Calculated properties

When ordered W0.25Mo0.75Se0.5Te1.5 (P3m1) is calculated with DFT-LDA (remark: doubtful: it includes the strain energy of another functional's geometry), the formation energy is -0.3 eV/atom. We ran DFT (PBE) on TaTi3Se8 (P-3m1) (remark: doubtful: it includes the strain energy of another functional's geometry) and found that its formation energy is -1.0 eV/atom. We ran PET-OMat-S (machine-learned potential) on SnGe5Se2Te4 (Cm) and found that its formation energy is -0.2 eV/atom. We ran MS2 on Cu2GaScO4 (P-3m1) (remark: doubtful: it includes the strain energy of another functional's geometry) and found that its formation energy is -1.8 eV/atom. When Ag3As (trisilver arsenide) (Pmm2) is calculated with rSCAN (remark: doubtful: it includes the strain energy of another functional's geometry), the formation energy is 0.1 eV/atom. We ran DFT (PBEsol) on VSiC2 (P3m1) and found that its formation energy is 0.1 eV/atom. When a sheet of GaN is calculated with r2SCAN meta-GGA, the formation energy is -0.2 eV/atom. We ran PET-OMat-S+D3(BJ) (machine-learned potential) on Hg6SSe3Te2 (P3m1) and found that its formation energy is -0.1 eV/atom. When AgCuSn8 (C222) is calculated with DFT (PBEsol), the formation energy is 0.0 eV/atom. When ordered In0.5Ga0.5S0.125Se0.875 (P3m1) is calculated with r²SCAN+D3(BJ), the formation energy is -0.7 eV/atom. When Fe2RhCoAl4 (P4/mmm) is calculated with SevenNet-l3i5 (machine-learned potential), the formation energy is -0.6 eV/atom. When Ru4GeP (P4mm) is calculated with r2SCAN meta-GGA, the formation energy is -0.1 eV/atom. We ran DFT-LDA on CSi2O6 (C2) (remark: doubtful: it includes the strain energy of another functional's geometry) and found that its formation energy is -2.5 eV/atom. When GdY3Fe4O12 (Pm) is calculated with PBE+U, the formation energy is -2.9 eV/atom. We ran MS2 on ordered Ga0.5Al0.5As0.5Sb0.5 (I2_12_12_1) and found that its formation energy is -0.3 eV/atom. When Au8Sb3As (P4mm) is calculated with DFT (PBEsol), the formation energy is 0.1 eV/atom. When CoGa (Pm-3m) is measured, the formation enthalpy is -71 kJ/mol, or -0.37 eV/atom (B2). When B2 CoGa (Pm-3m) is calculated with DFT-LDA (remark: doubtful: it includes the strain energy of another functional's geometry), the formation energy is -0.3 eV/atom. When Ag2CuSn (Fm-3m) is calculated with DFT (PBE), the formation energy is 0.1 eV/atom. We ran rVV10 on RuNi (R-3m) (remark: doubtful: it includes the strain energy of another functional's geometry) and found that its formation energy is 0.2 eV/atom. We ran PET-MAD-S 1.6 (machine-learned potential) on In5GaN6 (Cm) and found that its formation energy is -0.2 eV/atom. When Ca2Zn3O5 (R3m) is calculated with DFT (PBEsol), the formation energy is -2.0 eV/atom. When alpha-cesium trichlorochromate(II) (P6_3/mmc) (FM) is calculated with r2SCAN meta-GGA (remark: doubtful: it includes the strain energy of another functional's geometry), the formation energy is -1.8 eV/atom. We ran DFT (PBE) on KScHf2O6 (Pmm2) (remark: doubtful: it includes the strain energy of another functional's geometry) and found that its formation energy is -3.2 eV/atom. We ran LAK on Hg3P2 (mercuric phosphide) (Pn-3m) (remark: doubtful: it includes the strain energy of another functional's geometry) and found that its formation energy is 0.8 eV/atom.